DFT results

At the r2SCAN+rVV10 level, Na4Ge2Te5 in P-1 shows a C24 of 3.5 GPa, a C25 of -1.6 GPa, a C26 of -0.7 GPa, a C34 of -3.9 GPa, a C35 of 3.1 GPa and a C36 of -1.0 GPa.
According to r2SCAN+rVV10, (ClO₂)RuF₆ in P2/c has a C46 of 2.2 GPa.
According to r2SCAN+rVV10, KC₂O₄N₅·2H₂O in P1 has a C45 of -4.1 GPa, a C46 of -3.7 GPa and a C56 of -0.9 GPa.
At the r2SCAN level, LaYIr4 in F-43m shows a C11 of 276 GPa, a C12 of 159 GPa and a C44 of 90.4 GPa.
According to r2SCAN, GeSi₁₅ in P-1 has a C44 of 56.4 GPa, a C55 of 76.8 GPa, a C66 of 74.5 GPa, a C14 of -4.9 GPa, a C15 of -8.4 GPa and a C16 of -10.6 GPa.
According to r2SCAN, TiP₄O₁₂ in C2/c has a C46 of 7.5 GPa.
At the r2SCAN+rVV10 level, C14H18N4O12Zn in P-1 shows a C24 of 4.4 GPa, a C25 of 4.6 GPa, a C26 of -11.2 GPa, a C34 of 3.6 GPa, a C35 of 5.5 GPa and a C36 of 7.3 GPa.
According to r2SCAN, Co₈Si in I4/mmm has a C11 of 374 GPa, a C12 of 67.3 GPa, a C13 of 172 GPa, a C33 of 260 GPa, a C44 of 146 GPa and a C66 of 35.3 GPa.